Crystal	Space group	Functional	Remark	Result
FeRhIr	P3m1, trigonal	DFT (r2SCAN)	-	mean Bader atomic volume of iron 10.4 Å³; mean Bader atomic volume of rhodium 14.5 Å³; mean Bader atomic volume of iridium 15.7 Å³
C$_9$H$_9$Cl$_2$N$_3$O$_3$S	P$\bar{1}$, triclinic	r2SCAN+rVV10	-	conduction-band density-of-states effective mass 7.6 mₑ; effective density of states in the conduction band at 300 K 5.2e+20 cm^-3; energy distance from the lowest conduction band to the next 0.00 eV; effective hole mass 19 mₑ; effective hole mass for density of states calculations 12 mₑ; valence band effective density of states N$_v$ at 300 K 1e+21 cm^-3
W$_2$OsB$_2$	Pnnm, orthorhombic	DFT (r2SCAN)	-	interband imaginary permittivity ε″ at 0.5 eV 107; interband imaginary permittivity ε″ at 0.75 eV 71; interband imaginary permittivity ε″ at 1 eV 58; interband imaginary permittivity ε″ at 1.25 eV 45; interband imaginary permittivity ε″ at 1.5 eV 34; interband imaginary permittivity ε″ at 2 eV 28
Ba$_2$OsOF$_6$	Cc, monoclinic	DFT (r2SCAN)	-	ΔE to next VB (same spin) 0.01 eV
BaAu3Al	Immm	DFT (r2SCAN)	-	interband imaginary permittivity ε″ at 0.5 eV 49; interband imaginary permittivity ε″ at 0.75 eV 42; interband imaginary permittivity ε″ at 1 eV 32; interband imaginary permittivity ε″ at 1.25 eV 24; interband imaginary permittivity ε″ at 1.5 eV 19; interband imaginary permittivity ε″ at 2 eV 12
Ca$_2$Au$_3$Bi	Pmm2, orthorhombic	DFT (r2SCAN)	-	product of resistivity and electron mean free path along the least favourable axis 23.8 ×10⁻¹⁶ Ω m²
Ca$_4$MnF$_{10}$	R$\bar{3}$m, rhombohedral	r2SCAN+U	-	Curie–Weiss θ -23 K
Sr$_3$Ag$_4$Zn$_2$	C2/m, monoclinic	DFT (r2SCAN)	-	formation enthalpy -0.27 eV atom⁻¹
Cu$_4$CrS$_4$	I$\bar{4}$2m, tetragonal	DFT (r2SCAN)	-	Cu 3d PDOS at E$_F$ (states/eV/Cu atom) 0.099; Cr 3d PDOS at E$_F$ (states/eV/Cr atom) 0.85; S 3p PDOS at E$_F$ (states/eV/S atom) 0.18
Mg$_2$Pt$_9$In	P4/mmm, tetragonal	DFT (r2SCAN)	-	CIE L* 86; a* (CIELAB colour) -6; colour coordinate b* 3; colour coordinate C* (CIELAB) 7
Ti$_9$Ga$_2$Al	P4/mmm, tetragonal	DFT (r2SCAN)	metallic, and in good metals electrons carry most of the heat	B/G ratio 1.67; longitudinal sound velocity 6.30 km s⁻¹; shear sound velocity 3.64 km s⁻¹; average sound velocity 4.04 km s⁻¹; Debye temperature (Θ$_D$) 474 K; lower limit of lattice thermal conductivity 1.2 W/(m K)
Sr$_2$PdZn$_6$	P$\bar{3}$m1, trigonal	DFT (r2SCAN)	-	volume 19.8 A^3/atom
Zn$_3$Ga$_7$	C2/m, monoclinic	DFT (r2SCAN)	-	mean Bader atomic volume of zinc 15.7 Å³; mean Bader atomic volume of gallium 17.9 Å³
Hf$_2$TiC$_3$	P$\bar{3}$m1, trigonal	DFT (r2SCAN)	-	interband imaginary permittivity ε″ at 0.5 eV 27; interband imaginary permittivity ε″ at 0.75 eV 32; interband imaginary permittivity ε″ at 1 eV 25; interband imaginary permittivity ε″ at 1.25 eV 20; interband imaginary permittivity ε″ at 1.5 eV 17; interband imaginary permittivity ε″ at 2 eV 15
LiAsF6·H2O	Imma	DFT (r2SCAN)	-	hole effective mass along the a axis 3.0 mₑ
Ag$_2$BiSbS$_4$	Imma, orthorhombic	DFT (r2SCAN)	-	conduction-band effective mass along a 0.24 mₑ; m$_e$*[001] 0.30 mₑ; b-axis electron effective mass 0.35 mₑ